[r²SCAN+rVV10] short-circuited Ru/wz-Al₀.₆₇Sc₀.₃₃N/Ru heterostructure with all layers (0001)-oriented, 8 cation planes thick, ordered alloy with zigzag chains of the rarer cation, hcp Ru strained to fit the film, abrupt single-domain model, polarized from bottom to top, with one N moved from the film's outermost layer into the electrode at the bottom interface, one per 83 Å², neutral cell, planes counted from the interface that the polarization points away from (remark: not checked against measurements): defect-induced band shift relative to the Fermi level in cation plane 7 = 0.00 eV, defect-induced band shift relative to the Fermi level in cation plane 8 = 0.00 eV